Computed values

C₂H₄Cl₂HgN₄ (P2₁/c) was studied in r²SCAN+rVV10, where its calculated bandgap energy equals 3.6 eV.
Ca₂BiNiO₆ (P2₁/m) was studied in DFT-HSE06, where its calculated bandgap energy equals 0.3 eV.
Y3GeO5(OH)3 (P21/m) was studied in DFT-HSE06, where its calculated bandgap energy equals 6.1 eV.
Within GW (G0W0@r²SCAN), LaMnSbO₆ (P312) is found to have a calculated bandgap energy of 4.4 eV.
Within DFT-r2SCAN, Ba₄ZnGa₃ (Pmm2) is found to have a calculated bandgap energy of 0.0 eV.
Within DFT-HSE06, Ca₃Al₂P₄ (Pnnm) is found to have a calculated bandgap energy of 1.6 eV.
Within DFT-HSE06, Yb3AuO6 (P-1) is found to have a calculated bandgap energy of 3.5 eV.
Within DFT-HSE06, SrNb₂S₄ (Pbcm) is found to have a calculated bandgap energy of 1.1 eV.